| compound | case | theory | remark | result |
|---|---|---|---|---|
| Mo (110) on top of rock salt-structured NaF (001) | - | r2SCAN+rVV10 | this method failed a lab check: a work of adhesion's change between two substrates | work of separation 0.42 J/m²; work of adhesion (at most twice the metal's surface energy) 0.42 J/m²; contact angle 151 degrees |
| substitutional As on the Si site at the C49-TiSi2(021)/Si(110) interface | 1.19×10¹⁴ cm⁻² | r²SCAN | the contact is strongly strained; the reference site may not be converged; an idealized interface; this method failed its lab check | segregation energy (from the interior of Si) -1.12 eV; segregation energy (from the interior of C49-TiSi2) -0.94 eV; partition energy (inside C49-TiSi2 less inside Si) -0.18 eV |
| R-3m Ba2NF (0001)/I4/m Ga2Te5 (100) stack | - | r2SCAN+rVV10 with HSE06 band edges | - | valence offset (film less substrate) 0.61 eV; conduction offset (film less substrate) 0.95 eV |
| R-3m SrCN2 (01-12)/R-3m CuAlO2 (01-12) stack | - | r2SCAN+rVV10 with HSE06 band edges | - | valence offset (film less substrate) -0.73 eV; conduction offset (film less substrate) 0.18 eV |
| c-BN (110)–K interface | - | r²SCAN | - | interface energy 2.78 J/m² |
| R-3m Ti8C5 (01-12)/Imma Zn2SnO4 (001) [spinel (100)] | - | r2SCAN+rVV10 | - | shortest distance across 1.92 Å |
| 4H-SiC (000-1)–LaTe interface | - | r2SCAN with HSE06 band edges | this method failed its lab check | electron barrier 2.62 eV; hole barrier 0.52 eV |
| GaAs (001)–ZrNi3 interface | - | r2SCAN with HSE06 band edges | this method failed its lab check | electron barrier 0.55 eV; hole barrier 0.67 eV |